Calculated properties

compound & space group & system & theory & average nearest-neighbor distance [angstrom] & smallest first-neighbour distance of carbon [angstrom] & longest C bond length in the first coordination shell [angstrom] \\
\hline
disodium carbonate & C2/m & +3% biaxial (010) strain at constant perpendicular cell length & DFT-PBE & 1.707 & 1.303 & 1.307 \\